Simulation summary

Crystal  Space group  System  Functional  Remark  Specific surface energy [J m⁻²]
TiZrSi$_2$(010)  #26  5.2 Å film  DFT-PBE  -  2.24
Ni$_4$ZrAs$_2$(001)  #136  5.6 Å film  PET-OMat-S (machine-learned potential)  -  1.61
WP2  C2/m  (100) surface, 7.4 Å film  PET-MAD-S 1.6 (machine-learned potential)  -  1.57
ReCsN$_2$F$_2$(001)  #15  12.2 Å film  DFT-PBEsol  -  0.11
hexagonal perovskite cesium magnesium chloride(11$\bar{2}$0)  -  14.9 Å film  PET-MAD-S 1.6 (machine-learned potential)  -  0.20
In2Ga3As5  R3m  (11-20) surface, 6.2 Å film  PET-OMAD-S (machine-learned potential)  -  0.58
1T-palladium ditelluride(10$\bar{1}$0)  -  17.7 Å film  PET-MAD-S 1.6 (machine-learned potential)  -  0.35
LiBGeO$_4$(100)  #82  6.8 Å film  DFT-PBE  doubtful: it includes the strain energy of another functional's geometry  1.30
rutile zinc fluoride(110)  #136  13.6 Å film  PBE+D3(BJ)  doubtful: it includes the strain energy of another functional's geometry  0.56
MoWC(001)  #18  12.0 Å film  PET-MAD-S 1.6 (machine-learned potential)  -  3.43
dichromium carbide (Cr$_2$C)  #164  (10$\bar{1}$0) surface plane, 4.9 Å film  DFT-PBEsol  doubtful  3.21
NbTaN$_2$(100)  #44  4.4 Å film  DFT-PBEsol  -  3.37
In$_3$PAsSb(11$\bar{2}$0)  #156  4.4 Å film  DFT-PBE  doubtful: it includes the strain energy of another functional's geometry  0.35
CoMnSeTe(11$\bar{2}$0)  #156  8.0 Å film  DFT (LDA)  doubtful: it includes the strain energy of another functional's geometry  0.79
InCs$_6$As$_3$(010)  #11  6.5 Å film  MACE-MPA-0+D3(BJ) (machine-learned potential)  -  0.25
GST124 (GeSb$_2$Te$_4$)  #166  (10$\bar{1}$1) surface plane, 3.7 Å film  PET-OMAD-S (machine-learned potential)  -  0.41